DFT results

Within r²SCAN+rVV10, the reaction Hthd → C11H19O2* + H* (by C-H scission; Hthd = 2,2,6,6-tetramethyl-3,5-heptanedione (enol)) on bare Mo(110) surface (1.54 nm² of surface per supercell) is found to have a C–H separation at the saddle point for the bond that breaks of 1.55 Å and a lower bound on the imaginary frequency along the reaction coordinate at the transition state of 1104 cm-1.